Simulation summary

| Formula | Symmetry | System | Theory | Result |
|---|---|---|---|---|
| V3GeN | Cmcm | +2.4% biaxial strain in the (001) plane | r²SCAN | electronic density of states near the Fermi level (within about 0.2 eV) 0.716 states/eV per atom; strain energy Es 10.62 meV/atom; average in-plane stress (σxx + σyy)/2 (tensile > 0) 6.051 GPa |
| ordered Hf0.5Zr0.5I2Cl | C2 | -1% biaxial strain in the (001) plane | rev-vdW-DF2 | R at 589 nm 15.20 %; n(589 nm) 2.276; extinction coefficient κ (λ = 589 nm) 0.071; n(193 nm) 2.239; extinction coefficient κ (λ = 193 nm) 1.244 |